We ran HSE06//r2SCAN+rVV10 on the removal of one surface atom as Ge(g) on S-adsorbed Ge(100) (θ = 12.5 S/nm², clean starting surface: p(2×2), buckled dimers) (1.28 nm² surface cell) (remark: not checked against measurements; a rebuilt layer, which a real surface needn't reach; an upper bound) and found that its energy required for removal at the least strongly held site found, any ligands being taken from the surface is 4.75 eV. We ran HSE06//r2SCAN+rVV10 on the removal of one surface atom as AlF3(g) on rearranged form of fluorinated α-Al2O3(1-102), with terminal F and bridging F, after adsorbing 6.6 HF per nm² (1.22 nm² surface cell) (remark: not checked against measurements; a rebuilt layer, which a real surface needn't reach; an upper bound) and found that its energy required for removal at the least strongly held site found, any ligands being taken from the surface is 2.53 eV.